First-principles data

Within GGA-PBEsol, HfTiWVO8 (space group Pm) is found to have an energy of formation of -2.6 eV/atom.
InBiSe$_3$ (space group C2/m) was studied in r²SCAN+D3(BJ) (remark: doubtful: it includes the strain energy of another functional's geometry), where its energy of formation equals -0.6 eV/atom.
Zr$_3$C$_2$N (space group Immm) was studied in WC (remark: doubtful: it includes the strain energy of another functional's geometry), where its energy of formation equals -1.3 eV/atom.
Al$_2$Sc$_2$ZnMgO$_8$ (space group Imm2) was studied in GGA-PBEsol, where its energy of formation equals -3.0 eV/atom.
Within PW91, ZrTaC2 (space group P4/mmm) (remark: doubtful: it includes the strain energy of another functional's geometry) is found to have an energy of formation of -0.8 eV/atom.
SnGe3 (space group Pmn21) was studied in GGA-PBE, where its energy of formation equals 0.0 eV/atom.
Within GGA-PBEsol, eta-TiNi3 (space group P63/mmc) is found to have an energy of formation of -0.5 eV/atom. Experiment gives TiNi3 (P63/mmc) a formation enthalpy of -139.3 kJ/mol, or -0.3609 eV/atom (hexagonal, 298 K).
MoVW$_2$Si$_8$ (space group P$\bar{1}$) was studied in GGA-PBE (remark: doubtful: it includes the strain energy of another functional's geometry), where its energy of formation equals -0.4 eV/atom.
RuTi$_2$Sr$_3$O$_9$ (space group P$\bar{3}$m1) was studied in GGA-PBEsol, where its energy of formation equals -2.8 eV/atom.
Within PET-MAD-S 1.6 (machine-learned potential), AlGa$_2$AsSb$_2$ (space group Imm2) is found to have an energy of formation of -0.3 eV/atom.
Within PET-OMat-S (machine-learned potential), Ni$_3$PtCo$_2$Fe$_6$ (space group Amm2) is found to have an energy of formation of -0.1 eV/atom.
Within r²SCAN, Sn$_3$Ge$_2$Si (space group P3m1) (remark: doubtful: it includes the strain energy of another functional's geometry) is found to have an energy of formation of 0.1 eV/atom.